First-principles data

At the rev-vdW-DF2 level, a Co(CH2CHCH2)(CO)3 adsorbate on Si-terminated CoSi2(111) bearing 8.1 H atoms nm⁻² (surface cell area 1.49 nm²) (remark: the layer has a lower arrangement that the search missed) shows a shortest Co-Si distance (adsorbate Co, surface Si) of 2.46 Å, a shortest C-Si distance (adsorbate C, surface Si) of 1.94 Å, a longest intra-adsorbate Co-C bond length of 2.20 Å, a largest C-C bond length inside the adsorbate of 1.50 Å and a longest intra-adsorbate C-O bond length of 1.19 Å.